First-principles data

Formula & Space group & System & Functional & Remark & Result \\
\hline
orthorhombic CaGa2Si2Zr & Imm2 & in the CaZrSn2Si2 lattice & PBE & - & average DOS within approximately ±0.2 eV of the Fermi level 0.437 states/eV per atom \\
monoclinic NbPtS4 & P2/m & - & PBE+D3(BJ) & - & average DOS within approximately ±0.2 eV of the Fermi level 0.616 states/eV per atom \\
rhombohedral Mn2SeTe & R-3m & in the Mn2STe lattice & PBEsol & doubtful & average DOS within approximately ±0.2 eV of the Fermi level 0.237 states/eV per atom \\
cubic PbSi & F-43m & - & RPBE & - & average DOS within approximately ±0.2 eV of the Fermi level 0.089 states/eV per atom \\
cubic HfNb4Zr & F-43m & - & PBE & - & average DOS within approximately ±0.2 eV of the Fermi level 1.748 states/eV per atom \\
monoclinic C4MoNVW3 & Cm & - & PBEsol & - & average DOS within approximately ±0.2 eV of the Fermi level 0.169 states/eV per atom \\
monoclinic Ge2NiPt3Si2 & Pm & biaxially strained by +3% in the (100) plane & PBE & - & average DOS within approximately ±0.2 eV of the Fermi level 0.366 states/eV per atom; ΔE vs. the undeformed cell 14.19 meV per atom; half-trace of the in-plane stress tensor (compression negative) 4.071 GPa \\
HgI & P63mc & - & LDA & doubtful & average DOS within approximately ±0.2 eV of the Fermi level 0.441 states/eV per atom; average band velocity magnitude at EF 3.399 10⁵ m/s \\
Sr2CuO2I2 & I4/mmm & -2.4% uniaxial strain along [110], other dimensions held & PBE+D3(BJ) & doubtful & average DOS within approximately ±0.2 eV of the Fermi level 0.137 states/eV per atom \\
hexagonal MoNbS2Se2 & P-6m2 & - & PBE & - & average DOS within approximately ±0.2 eV of the Fermi level 0.465 states/eV per atom \\
B2 MoTa & - & sheared by +5.4% between the [001] and [110] axes & PBEsol & - & average DOS within approximately ±0.2 eV of the Fermi level 0.584 states/eV per atom; average band velocity magnitude at EF 8.000 10⁵ m/s; shear component of the stress tensor 3.764 GPa \\
cubic GaLi2Pt & F-43m & - & r2SCAN+rVV10 & - & average DOS within approximately ±0.2 eV of the Fermi level 0.320 states/eV per atom; average band velocity magnitude at EF 9.113 10⁵ m/s \\
hexagonal MoSe4Sn & P-6m2 & - & LDA & - & average DOS within approximately ±0.2 eV of the Fermi level 0.301 states/eV per atom \\
hexagonal Co3GeSi2Ti3 & P-62m & - & PBE & - & average DOS within approximately ±0.2 eV of the Fermi level 0.769 states/eV per atom \\
cubic AgW & Pm-3m & - & r²SCAN & - & average DOS within approximately ±0.2 eV of the Fermi level 1.172 states/eV per atom; average band velocity magnitude at EF 3.919 10⁵ m/s \\
hexagonal GaLiNi & P-62m & in the TiNiGa lattice & LDA & - & average DOS within approximately ±0.2 eV of the Fermi level 0.499 states/eV per atom \\
Cu2In3 & C2/m & - & PBEsol+D3(BJ) & - & average DOS within approximately ±0.2 eV of the Fermi level 0.368 states/eV per atom \\
tetragonal C4HfZr3 & P4/mmm & biaxially strained by +1% in the (001) plane & PBEsol & - & average DOS within approximately ±0.2 eV of the Fermi level 0.149 states/eV per atom; ΔE vs. the undeformed cell 4.260 meV per atom; half-trace of the in-plane stress tensor (compression negative) 5.360 GPa \\
monoclinic CuInTe2 (copper indium telluride) & C2/m & biaxially strained by -1% in the (100) plane & PBE+D4 & - & average DOS within approximately ±0.2 eV of the Fermi level 0.622 states/eV per atom; average band velocity magnitude at EF 6.105 10⁵ m/s; ΔE vs. the undeformed cell 1.104 meV per atom; half-trace of the in-plane stress tensor (compression negative) -0.800 GPa \\
orthorhombic GeTa2Te & Imm2 & under biaxial strain of +3% in the (010) plane, other dimensions fixed & PBE & - & average DOS within approximately ±0.2 eV of the Fermi level 0.266 states/eV per atom; average band velocity magnitude at EF 3.753 10⁵ m/s; ΔE vs. the undeformed cell 33.32 meV per atom; half-trace of the in-plane stress tensor (compression negative) 8.343 GPa \\
AgAlZr2O6 & P4/mmm & - & PBE & doubtful: the average over energy may be far from the value at the Fermi level itself, and can even change the other way & average DOS within approximately ±0.2 eV of the Fermi level 0.158 states/eV per atom \\
AgSn3 & Cmmm & - & PBEsol & - & average DOS within approximately ±0.2 eV of the Fermi level 0.411 states/eV per atom; average band velocity magnitude at EF 9.278 10⁵ m/s \\
orthorhombic Al2As2GaN & Imm2 & - & PBE & - & average DOS within approximately ±0.2 eV of the Fermi level 0.027 states/eV per atom \\
InGaNSb & Cm & - & r²SCAN & - & average DOS within approximately ±0.2 eV of the Fermi level 0.222 states/eV per atom \\